crystal	case	functional	length of the new Ge-O bond in the product [Å]	length of the new Ge-H bond in the product [Å]
Ge(100)-(2×1), with one H on each dimer atom	etch step (*Ge)2(*GeH)Ge(OCH3) + H2O(g) → (*Ge)2Ge(OCH3)(OH) + *GeH2 (H2O breaking the Ge-Ge dimer bond), 1.28 nm² cell	r²SCAN+rVV10	1.80	1.52